Computed values

With ωB97M-V//r2SCAN+rVV10, we obtain for the reaction Ru(tmm)(CO)3 → Ru(tmm)(CO)2* + CO (Ru(tmm)(CO)3 = tricarbonyl(trimethylenemethane)ruthenium) on Si0.5Ge0.5(100) with Si–Ge dimers each carrying OH on the Si and H on the Ge, the OH alternating sides along the row (1.22 nm² cell) (remark: r2SCAN+rVV10 missed its lab check on barriers; one random arrangement of the alloy) an activation barrier (from the adsorbed state) of 1.58 eV and a transition-state energy (relative to the separated reactants) of 0.97 eV. Calculations on the reaction AlCl3 → AlCl2* + Cl* at a full inhibitor layer of butanethiol (bound by BuSH → C4H9S* + ½ H2; 6.1 per nm²) on clean W(110) (1.48 nm² cell, gas at 10 Pa) with transition-state theory on r2SCAN+rVV10 (remark: not checked against measurements; from a constrained structure, not a true saddle; the inhibitors move aside, over an unknown barrier; the top may be a constrained point on the way into the layer; with estimated vibrations) yield a log10 of the net rate per site in s⁻¹, ignoring competing reactions (150 °C) of -28.9, a log10 of the net rate per site in s⁻¹, ignoring competing reactions (250 °C) of -23.2 and a log10 of the net rate per site in s⁻¹, ignoring competing reactions (350 °C) of -19.3. Calculations on tricarbonyl(trimethylenemethane)ruthenium adsorbed on a full inhibitor layer of (dimethylamino)trimethylsilane (bound by SiMe3(NMe2) + H* → SiC3H9* + C2H7N; 3.4 per nm²) on 2×1 reconstruction of Si(100) with one OH and one H coadsorbed on each dimer and OH at the same end of every dimer in a row (1.18 nm² cell) with optB88-vdW//r2SCAN+rVV10 (remark: not checked against measurements) yield a molecular adsorption energy (negative if bound) of -0.55 eV. Calculations on HfCl4 adsorbed on a full inhibitor layer of dichlorodimethylsilane (bound by SiMe2Cl2 + H* → SiC2H6Cl* + HCl; 3.3 per nm²), less one molecule per cell, on amorphous HfO2 surface with an OH density of 6.7 nm⁻² (1.19 nm² cell, gas at 10 Pa) with transition-state theory on ωB97M-V//r2SCAN+rVV10 (remark: not checked against measurements; one patch of a glass that a learned potential made; with estimated vibrations) yield a log10 of the equilibrium fractional coverage by the intact molecule, ignoring reactions (250 °C) of -0.6.